DFT results

Formula & Space group & System & experiment & Method & Remark & Result \\
\hline
In$_4$GaAl$_3$P$_8$ & Cm, no. 8 & - & - & HISS & - & calculated largest E$_g$ near the Fermi energy 2.345 eV; calculated energy gap between occupied and unoccupied states 2.345 eV \\
WO3 & Pm-3m & - & WO3 (phase not stated): band gap 2.8 eV (indirect, approximate) & WC & - & calculated largest E$_g$ near the Fermi energy 0.561 eV; calculated energy gap between occupied and unoccupied states 0.561 eV \\
MnZnTi2O6 & R3, #146 & neutral zinc monovacancy, 40-atom cell & - & r2SCAN+rVV10 & - & calculated largest E$_g$ near the Fermi energy 1.122 eV; calculated energy gap between occupied and unoccupied states 0.000 eV \\
Ag$_3$PSe$_4$ & Pmn2$_1$, no. 31 & P-site Sn, 1 out of 4 & - & r2SCAN+D3(BJ) & - & calculated largest E$_g$ near the Fermi energy 0.862 eV; calculated energy gap between occupied and unoccupied states 0.000 eV \\
In9Ga3SbSe11 & P3 & far pair & - & HSE12 & - & calculated largest E$_g$ near the Fermi energy 0.252 eV; calculated energy gap between occupied and unoccupied states 0.000 eV \\
CoC$_4$N$_2$H$_8$O$_4$ & C2/m, no. 12 & neutral H self-interstitial, 38-atom supercell & - & HSE06+D3(BJ) & doubtful & calculated largest E$_g$ near the Fermi energy 2.576 eV \\
Cs$_{2}$H$_{2}$S$_{4}$Th & P$\bar{1}$ & S-site P (next to 2 Th), site fraction 1/16 & - & HSE & - & calculated largest E$_g$ near the Fermi energy 1.513 eV; calculated energy gap between occupied and unoccupied states 1.292 eV; total spin magnetic moment of the cell 1 Bohr magnetons; highest spin moment of any atom 0.580 Bohr magnetons \\
Zn$_2$SiO$_4$-II & - & Si-site Ge, 1 out of 4 & undoped Zn2SiO4 (willemite, R-3): band gap 5.4 eV & r2SCAN+rVV10 & - & calculated largest E$_g$ near the Fermi energy 3.049 eV; calculated energy gap between occupied and unoccupied states 3.049 eV \\
Ca2AlGeP & P-1 & In substituting for Al, 1 in 6 & - & HSE & - & calculated largest E$_g$ near the Fermi energy 0.494 eV; calculated energy gap between occupied and unoccupied states 0.494 eV \\
Hf3ZrS2Se6 & P3m1 & P substituting for S (site 1 of 2), 1 in 8 & - & r2SCAN+D3(BJ) & doubtful & calculated largest E$_g$ near the Fermi energy 0.312 eV \\
GeSi$_5$ & R3, no. 146 & neutral Ge vacancy defect (site 2 of 2), 48-atom supercell & - & r2SCAN0 & doubtful & calculated largest E$_g$ near the Fermi energy 1.075 eV; calculated energy gap between occupied and unoccupied states 1.075 eV; total spin magnetic moment of the cell 0.000 Bohr magnetons \\
ReOCl$_4$ & I4, no. 79 & O-site S, 1 out of 5 & - & HSE & - & calculated largest E$_g$ near the Fermi energy 1.512 eV; calculated energy gap between occupied and unoccupied states 1.512 eV; total spin magnetic moment of the cell 5 Bohr magnetons; highest spin moment of any atom 0.647 Bohr magnetons \\